optB86b-vdW predicts that a bilayer of GaSe-type Ga2SSe (S-Ga-Ga-Se from the bottom) on GaSe sliding from AbbA BaaB to AbbA CbbC stacking (sites lettered from the bottom, anions in capitals, strained to a common lattice) (remark: not checked against measurements) has an in-plane lattice constant of 3.727 angstrom, a change in the electrostatic potential rise from the vacuum below to the vacuum above of 3.4 mV and a switchable vertical polarization in 2D (half the absolute difference in areal dipole density between the two states) of 0.015 pC/m.
HSE06 ΔSCF on r²SCAN+rVV10 geometries predicts that a C atom (in C6H18HfN3OZn; bonded to 3 H and N; one of 6 alike) of the adsorbed product of the step Zn-O-H* + Hf(NMe2)4 → Zn-O-Hf(NMe2)3* + HNMe2 (earlier: ZnMe2 binds at O-H and loses Me as CH4, then H2O replaces the grafted group's Me with OH, releasing CH4) on OH-terminated α-cristobalite SiO2(101) bearing 4.9 single Si–OH groups per square nanometer (areal coverage of 0.61 per square nanometer) (remark: not checked against measurements; the product may have lower forms) has a C 1s CLS referenced to C bonded to 3 H and N in free Hf(NMe2)4, average of 8 like atoms of 0.66 eV.
DD-PBE0 on HSE06 geometries predicts that an interstitial H atom paired with a W atom occupying a Hf lattice site (H_i–W_Hf) in monoclinic hafnium oxide (#14) (charge 0, spin 1/2, about C1 symmetry, nucleus: Hf with 7 O at 2.06 to 2.25 Å, 3.5 Å from the atom with the most spin) has a Voronoi spin population of the atom of 0.003 electrons.
HSE06 on r²SCAN geometries gives an O atom (bonded to 3 Ga; 2.74 Å from the defect) at an O vacancy holding one H (charge -1; as H on metal; the missing O was bonded to 2 Ga and 1 Zn; nearest metals Zn at 1.6 Å, Ga at 1.7 Å, Ga at 1.9 Å, Ga at 3.2 Å and Ga at 3.2 Å) in a-InGaZnO (In:Ga:Zn = 1:4:1) (remark: such values missed their lab check; a learned potential made the glass; metals trap two of the electrons, and in HSE06 such forms are almost never as stable as charge +1) a nuclear quadrupole coupling constant C_Q of ¹⁷O of 6.27 MHz.
optB88-vdW//rev-vdW-DF2 gives the reaction CH3OH* → CH3* + OH* on Ru(10-15) precovered with 2.4 Me-amd per nm² (1.69 nm² cell, Me-amd: N,N'-dimethylacetamidinate) (remark: not checked against measurements) a reaction energy for separately adsorbed reactants and products of -0.68 eV.
binary-encounter-Bethe (BEB) theory on G0W0 levels//ωB97X-D3(BJ) predicts that gaseous CoCp(CO)(py) (name: carbonyl(cyclopentadienyl)(pyridine)cobalt) (remark: not checked against measurements; a ground state's spin is unsure) has a Maxwellian-averaged ionization rate coefficient at an electron temperature of 2 eV of 1.8e-15 m³/s, a Maxwellian-averaged ionization rate coefficient at an electron temperature of 3 eV of 9.9e-15 m³/s, a Maxwellian-averaged ionization rate coefficient at an electron temperature of 5 eV of 5.1e-14 m³/s and a Maxwellian-averaged ionization rate coefficient at an electron temperature of 10 eV of 2.3e-13 m³/s.
optB88-vdW on rev-vdW-DF2 geometries gives an ordered monolayer of the thiol C10H5F17S (R-SH → RS* + H*, R = 1H,1H,2H,2H-perfluorodecyl, H* on a surface anion) on bare GaN(10-10) (2.43 molecules per nm², 2 per cell) (remark: not checked against measurements) an energy of reaction per attached molecule starting from the unfunctionalised substrate and the gas (negative if downhill) of -3.92 eV.
PBEsol ΔSCF on r²SCAN+rVV10 geometries gives a C atom (bonded to H and 2 C; one of 3 alike) of intact adsorbed pyridine on Si0.5Ge0.5(100)-(2×1), with one Cl on each dimer atom (coverage 0.82 per nm²) (remark: one random arrangement of the alloy; a bond of the surface opens; less sure, as electrons probably drifted into a level that the hole pulls down) a BE(C 1s) relative to E_vac of the surface prior to adsorption (single-line experimental calibration) of 291.27 eV.
RPBE on rescaled r²SCAN geometries gives an unsupported 2.84-nm-thick nanosheet with (111) faces, made of Al2Sc (#227) (25 atomic layers thick, terminated on each side by Al 1.64 Å above the next Sc plane before relaxation, current in the [1-21] direction at 300 K) (remark: not checked against measurements) a ballistic-limit G/W (chemical potential shift Δμ = -0.2 eV) of 17.5 G₀/nm, a ballistic-limit G/W (chemical potential shift Δμ = -0.1 eV) of 17.8 G₀/nm, a ballistic-limit G/W (chemical potential shift Δμ = +0.1 eV) of 13.2 G₀/nm and a ballistic-limit G/W (chemical potential shift Δμ = +0.2 eV) of 11.7 G₀/nm.
r²SCAN with half a core hole gives an O atom (neighbours Zn at 1.97 Å (which has 4 O), Zn at 2.01 Å (5 O), Zn at 2.01 Å (4 O), In at 2.21 Å (5 O)) in amorphous InZnO_x (In/Zn = 1/5) (quenched, defect-free, sample ID 4, 1 eV broadening applied, energy calibrant: measured ZnO peak) (remark: such values missed their lab check; a learned potential made the glass) an O K-edge absorption onset at a cross section of 0.25 Mb of 531.43 eV, an E_centroid (O K-edge XAS, 528–548 eV) of 538.74 eV, a X-ray absorption peak energy Ep (O K edge, 1st of 2 peaks) of 536.3 eV and an O K-edge absorption peak energy (2nd of 2 peaks) of 538.1 eV.
transition-state theory on rev-vdW-DF2//r²SCAN+rVV10 gives the reaction O-AlMe2* + H2O → O-AlMe(OH)* + CH4 (co-reactant's ligand exchange; following O-H* + AlMe3 → O-AlMe2* + CH4; the grafted Al is bonded to one O and one OH of the surface) on OH-terminated amorphous Ta2O5 (4.7 OH nm⁻²) (simulation box cross-sectional area: 1.27 nm2) (remark: r2SCAN+rVV10 missed its lab check on barriers; a lower path may exist; one patch of a glass that a learned potential made) a log10(r/s⁻¹) per free site from the gas at 1 Torr and 100 °C of -0.9, a log10(r/s⁻¹) per free site from the gas at 1 Torr and 200 °C of -0.5, a log10(r/s⁻¹) per free site from the gas at 1 Torr and 300 °C of -0.2, a log10(r/s⁻¹) per free site from the gas at 1 Torr and 400 °C of -0.1, a common logarithm of the rate coefficient in s⁻¹ for reaction from the adsorbed state at T = 100 °C of 0.1 and a common logarithm of the rate coefficient in s⁻¹ for reaction from the adsorbed state at T = 200 °C of 2.6.
binary-encounter-Bethe (BEB) theory on G0W0 levels//ωB97X-D3(BJ) gives gaseous Mo(cod)(CO)4 (name: tetracarbonyl(1,5-cyclooctadiene)molybdenum) (remark: not checked against measurements) a Maxwellian-averaged ionization rate coefficient at an electron temperature of 2 eV of 1.9e-15 m³/s, a Maxwellian-averaged ionization rate coefficient at an electron temperature of 3 eV of 1.1e-14 m³/s, a Maxwellian-averaged ionization rate coefficient at an electron temperature of 5 eV of 5.9e-14 m³/s and a Maxwellian-averaged ionization rate coefficient at an electron temperature of 10 eV of 2.8e-13 m³/s.
LAK on r²SCAN geometries predicts that an In atom (bonded to 6 O; 3.96 Å from the defect) at an O vacancy (charge +2; the missing O was bonded to 4 In; nearest metals In at 2.4 Å, In at 2.5 Å, In at 2.5 Å, In at 2.7 Å and Zn at 3.5 Å) in amorphous InZnO_x (In/Zn = 2/1) (remark: such values missed their lab check, which had only other elements; a learned potential made the glass) has an indium-115 quadrupolar coupling C_Q of 93 MHz.
HSE predicts that an interstitial Ag atom (Ag_i) in alpha-alumina (#167) (most stable geometry for each charge state) (remark: the same atoms are lower as another defect; not checked against measurements) has a hydrostatic strain-induced shift in formation energy for charge state q = +1 at ΔV/V = -1.5%, with EF at the valence band maximum of 455 meV, a hydrostatic strain-induced shift in formation energy for charge state q = +1 at ΔV/V = +1.5%, with EF at the valence band maximum of -440 meV, a formation energy at -2% (001) biaxial strain relative to the unstrained crystal, charge state +1, Fermi level at the valence band maximum of 778 meV, a formation energy at +2% (001) biaxial strain relative to the unstrained crystal, charge state +1, Fermi level at the valence band maximum of -542 meV, a change in defect formation energy at -1% strain under uniaxial stress along [100] for charge state +1, most favorable orientation, Fermi level at the VBM of 136 meV and a change in defect formation energy at +1% strain under uniaxial stress along [100] for charge state +1, most favorable orientation, Fermi level at the VBM of -111 meV.
binary-encounter-Bethe (BEB) theory on G0W0 levels//ωB97X-D3(BJ) predicts that gaseous MoCl3(NCMe) (name: (acetonitrile)trichloromolybdenum) (remark: not checked against measurements) has a total electron impact ionisation cross-section at 10 eV of 0.405 Å², a total electron impact ionisation cross-section at 12 eV of 1.40 Å², a total electron impact ionisation cross-section at 15 eV of 4.74 Å², a total electron impact ionisation cross-section at 20 eV of 10.0 Å², a total electron impact ionisation cross-section at 30 eV of 17.1 Å² and a total electron impact ionisation cross-section at 50 eV of 22.4 Å².
r²SCAN on HSE06 geometries gives a F atom occupying an O lattice site paired with an Al atom occupying a Zr lattice site (FO–AlZr) in monoclinic zirconia (#14) (charge +1, spin 1/2, on the O site with 3 Zr at a mean 2.09 Å, about C1 symmetry, nucleus: O with 1 Al at 1.98 Å and 3 Zr at 2.15 to 2.34 Å, 2.68 Å from the atom with the most spin) (remark: a lower, rearranged state exists; in a test radical the isotropic part was over 25% off the all-electron value) an a_iso(¹⁷O) of -3.75 MHz and an electron–nuclear dipolar coupling constant T for ¹⁷O (A∥ = A_iso + 2T) of -5.17 MHz.
rev-vdW-DF2 predicts that F adsorbed on Ni/Si-terminated NiSi(010) (b < a < c setting, F coverage 1.7 nm⁻², lowest-energy site) (remark: this method missed its lab check on pure metals) has an energy of HF(g) → adsorbed F + ½ H2(g), negative if exothermic of -1.57 eV.
r²SCAN with semicore states gives an In atom (bonded to 6 O at 2.14 to 2.45 Å) in a-InGaZnO (In:Ga:Zn = 2:3:1) (pristine structure from quench run 8) (remark: such values missed their lab check, which had only other elements; a learned potential made the glass) an indium-115 quadrupolar coupling C_Q of 233 MHz.
r²SCAN+rVV10 predicts that a neutral Sb atom on N's site in clean GaN(0001)-2×2 with Ga adatoms (1.05 nm² cell) (remark: a structure isn't fully relaxed; includes a rearrangement of the surface; its electronic state is in doubt) has a QTAIM charge of the Sb atom in the second atomic layer of -0.41 e.
PBE0-D3(BJ)//ωB97X-D3(BJ) predicts that the gas-phase dissociative electron attachment e⁻ + V(SiMe3)Cl3 → V(SiMe3)Cl2⁻ + Cl (remark: not checked against measurements) has a thermochemical threshold at 0 K of 1.26 eV.
r²SCAN predicts that O-vacancy defect near the interface of an amorphous SiO2 film on amorphous InGaZnO4 (model #2) (0.4 Å from interface 1 on the amorphous SiO2 side) (remark: one site in one model; one charge is only metastable; the same calculation in HSE06 missed its lab check) has an Et − Ev (-1/-2), a-InGaZnO4 of 2.53 eV.
r²SCAN predicts that P substituting for Ta in amorphous Ta4N (unweighted average over sites) (remark: not checked against measurements; a learned potential made the glass; some hops don't start from their lowest state; some hops end in hardly any well; sites were chosen for an easy hop of the host's atom) has a migration energy for exchange with a neighbouring Ta vacancy of 1.76 eV.
CCSD(T)//ωB97X-D3(BJ) predicts that the gas-phase ligand exchange BCl2CH3 + Al(CH3)3 → BCl(CH3)2 + Al(CH3)2Cl (remark: not checked against measurements) has a ΔH‡ (298 K, singlet path, vs. separated reactants) of -6.2 kJ/mol.
PBE0-D3(BJ)//ωB97X-D3(BJ) predicts that the gas-phase dissociative ionization e⁻ + TeCl(NHtBu) → TeCl + NHtBu⁺ (rearranged) + 2 e⁻ (remark: not checked against measurements) has a thermochemical threshold at 0 K of 7.16 eV.
DLPNO-CCSD(T)/CBS//B3LYP-D4 plus ωB97M-V/SMD solvation with no outer waters predicts that the aqueous-phase conversion of [Y(H2O)8]³⁺ to [YBr(H2O)7]²⁺ by coordination of Br⁻ and loss of H2O (remark: the same calculation in ωB97M-V/SMD missed its lab check; the method's mean absolute error on like measurements is 9.5 log units) has a log10 K_assoc at T = 25 °C of 3.4.
rev-vdW-DF2 gives solid In(tBu)3 (molecular crystal, SG P21/c, 4 f.u./primitive cell) (remark: this method missed its lab check on differences between like compounds; probably too high, as the crystal has no thermal expansion or disorder; a very soft mode may overstate the entropy and pressure) a subl. entropy (298 K, 1 bar) of 230 J/(mol K).
harmonic transition-state theory on rev-vdW-DF2 gives the reaction HfCp2Cl2* → HfCp2Cl* + Cl* on Si-terminated HfSi(210) (axes b < c < a) (remark: this method missed its lab check on barriers) a log10 kf(200 °C) in s⁻¹ of 11.4, a log10 kf(300 °C) in s⁻¹ of 11.5, a log10 kf(400 °C) in s⁻¹ of 11.6, a log10(k_rev/s⁻¹) at 300 °C, per site at unit coverages of 10.9 and a log10 γ at 300 °C, γ = reaction probability per gas-surface collision of 0.0.
PBEsol on HSE06 geometries predicts that a Ge atom occupying a Si lattice site paired with a B atom occupying a Si lattice site (GeSi–BSi) in beta-silicon nitride (charge 0, spin 1/2, about Cs symmetry, nucleus: Si with 4 N at 1.73 to 1.76 Å, 3.22 Å from the atom with the most spin, mean of 2 alike) has a Voronoi spin population of the atom of 0.002 electrons.
r²SCAN on HSE06 geometries gives P on Si's site next to interstitial H in 3C-SiC (F-43m) (3C polytype, charge +1, spin 1/2, about C3v symmetry, nucleus: C with 1 P at 1.77 Å and 3 Si at 1.92 Å, 1.77 Å from the atom with the most spin, mean of 3 alike) (remark: this charge is never the stable one) a Voronoi spin population of the atom of 0.039 electrons.
r²SCAN gives a Ta atom occupying a Mo lattice site paired with a N atom occupying a S lattice site (TaMo–NS) in 2H-molybdenum disulfide (#194) (2H polytype, at the measured lattice, charge -1, Cs symmetry, local vibrational mode: the 3rd highest of 3) a KE(defect N)/KE(mode) of 0.93, a fraction of the mode's kinetic energy on a Mo atom 2.01 Å from the defect's N atom (larger fraction of 2 such atoms) of 0.03, a lesser of the fractional contributions to the mode kinetic energy from the 2 Mo neighbours 2.01 Å away from the N of the defect of 0.02 and an angle of the mode eigenvector to the crystallographic c axis at the defect's nitrogen atom of 89 degrees.
r²SCAN predicts that a Zn atom occupying an Al lattice site paired with a Ge atom occupying an Al lattice site (ZnAl–GeAl) in AlN (aluminum nitride) (charge state 0) (remark: such values missed their lab check) has a defect-induced change in the 1s binding energy of one nitrogen atom 1.2 Å from the center of the defect (initial-state model, relative to the perfect crystal) of 0.54 eV, a defect-induced change in the 1s binding energy of one nitrogen atom 2.4 Å from the center of the defect (initial-state model, relative to the perfect crystal) of 0.95 eV, an initial-state chemical shift of the nitrogen 1s binding energy, referenced to the perfect host, for the atom with the 3rd highest value among 3 distinct kinds located 2.5 Å from the centre of the defect of -0.45 eV, a N 1s BE(defective) − BE(pristine), initial state only, single atom, 2nd highest value of 3 kinds of site at 2.5 Å from the defect centre of -0.37 eV, an initial-state ΔEB(N 1s), defective minus perfect crystal, for a single atom 2.5 Å from the defect centre (highest signed value of 3 site types there) of 0.93 eV and a defect-induced change in the 1s binding energy of one nitrogen atom 3.3 Å from the center of the defect (initial-state model, relative to the perfect crystal) of 0.88 eV.
r²SCAN gives low-density amorphous SiO2 with a single Co interstitial (q = +1, midgap Fermi level, mean over the most stable site in each supercell) (remark: not checked against measurements; the glass is a bond-switching model) a solution energy with bulk cobalt as the reference state of 2.65 eV and a solution energy with a gas-phase Co atom as reference of -1.97 eV.